Calculated properties

Calculations on ordered NaIn0.5Al0.5Se1.5S0.5 (P1) with r2SCAN+SOC yield a ΔEf of -1.15 eV/atom.